Simulation summary

| Compound | Space group | System | Method | Remark | ²⁷Al Fermi contact coupling A$_{iso}$ [MHz] | ²⁷Al anisotropic hyperfine constant b (A∥ = a + 2b) [MHz] |
|---|---|---|---|---|---|---|
| wurtzite aluminum nitride | #186 | complex formed by Zr incorporated on the Al sublattice and Ga incorporated on the Al sublattice, charge 0, spin 1/2, about Cs symmetry, nucleus: Al with 4 N at 1.87 to 1.92 Å, 3.0 Å from the atom with the most spin | HSE06 | the isotropic part lacks core polarization | 25.8 | 0.41 |